Simulation summary

a-SiO<sub>2</sub> with 4.1 OH/nm², reaction O-H* + O-VO(OiPr)2* → (O)2VO(OiPr)* + iPrOH (later ligand exchange; following O-H* + VO(OiPr)3 → O-VO(OiPr)2* + iPrOH; the grafted V is bonded to one O of the surface), 1.45 nm² simulation cell / transition-state theory on HSE06-D3(BJ)//r²SCAN+rVV10 (remark: r2SCAN+rVV10 missed its lab check on barriers; one patch of a glass that a learned potential made; the products lie above the transition state) / log10 of the rate constant of crossing the barrier in s⁻¹ (100 °C) 2.6 / log10 of the rate constant of crossing the barrier in s⁻¹ (200 °C) 4.6 / log10 of the rate constant of crossing the barrier in s⁻¹ (300 °C) 5.9 / log10 of the rate constant of crossing the barrier in s⁻¹ (400 °C) 6.8